{"formula": "monoclinic ScZr₅", "sg": "#8", "xc": "r2SCAN", "shortest distance from Sc to its first shell of neighbours [Å]": 3.163, "longest distance from Sc to its first shell of neighbours [Å]": 3.292}